DFT results

triclinic Sc7Ti4N12 (P-1); r²SCAN; ρλ: 40.3 10⁻¹⁶ Ω m²; (ρλ)_min (best transport axis): 29.2 10⁻¹⁶ Ω m²; resistivity times electron mean free path along the axis where the product is largest: 63.5 10⁻¹⁶ Ω m²; spin polarization P of the electric current (P < 0 for minority spin): 0.00 %
Si7As5 (P2/m); r²SCAN; ρ: 3.31 g cm⁻³; cohesive energy Ec: 4.00 eV atom⁻¹
tetragonal Cs2PdI2Cl4 (I4/mmm); phonons at Γ and the response to a field (r2SCAN+rVV10); εs (AMSET input): 17.8; effective polar-optical-phonon (POP) energy: 11 meV
monoclinic ordered In0.125Ga0.875N (Cm); HSE06; aa component of the lattice thermal conductivity tensor at room temperature (phonon Boltzmann equation, DFT-HSE06): 95.64 W/m·K; κph,b (300 K, HSE06 BTE): 103.72 W/m·K; lattice thermal cond. κ_latt ∥ c (T = 300 K, HSE06, Boltzmann eq.): 96.86 W/m·K; HSE06 BTE mean free path Λ50 at 50% thermal conductivity accumulation at room temperature: 535.9 nm; directionally averaged lattice thermal conductivity κL of the isotopically pure crystal at room temperature from the HSE06 phonon BTE: 113.64 W/m·K; fraction of the scattering of heat-carrying phonons arising from four-phonon (4ph) processes in an HSE06 Boltzmann transport calculation at room temperature: 4.2 %
trigonal Ta3BC2 (P-3m1); r²SCAN; compression modulus: 313 GPa
orthorhombic Al3BC (Pnma); HSEsol; calculated electronic band gap: 0.97 eV
cubic copper(I) oxide (Pn-3m), temperature: 300; Boltzmann equation in PET-MAD, on a structure that the potential relaxed and DFT didn't; direction-averaged lattice thermal conductivity at room temperature from the phonon BTE with a machine-learning interatomic potential: 4.23 W/m·K; lattice thermal conductivity (LTC) along the highest-LTC direction, MLFF-based BTE, 300 K: 4.23 W/m·K; lowest directional lattice thermal conductivity at room temperature from the Boltzmann transport equation with a machine-learning interatomic potential: 4.23 W/m·K; highest-to-lowest directional ratio of lattice thermal conductivity κl at room temperature obtained by solving the BTE with a machine learning potential (MLP): 1.00; average lattice thermal conductivity without isotope scattering at room temperature from the Boltzmann transport equation with a machine-learned interatomic potential: 4.28 W/m·K; mean ratio of phonon linewidth to phonon frequency at room temperature from the Boltzmann equation with MLIP force constants: 4.20 %; vs experiment: thermal conductivity 5.58 W/(m K) (cuprite, 299 K)
trigonal Re2AgB3 (P-3m1); r2SCAN+rVV10; ρ: 13.11 g cm⁻³; formation energy with respect to competing phases: 47 meV atom⁻¹; cohesive energy Ec: 6.65 eV atom⁻¹; N(EF): 0.26 per eV per atom